* PdAu$_{4}$ (No. 71): vdW-DF-cx D(E) averaged from about 0.2 eV below to about 0.2 eV above E$_{F}$ 0.347 states/eV per atom
* MnCoZn$_{2}$ (No. 139), under 3 GPa pressure: PBEsol D(E) averaged from about 0.2 eV below to about 0.2 eV above E$_{F}$ 0.559 states/eV per atom, mean Fermi speed 4.214 10⁵ m/s, spin polarization P close to the Fermi level -37.69 %, Hill-averaged shear modulus G$_{H}$ 59.04 GPa, polycrystalline Young's modulus (Hill) 157.8 GPa, C$_{11}$ 195.2 GPa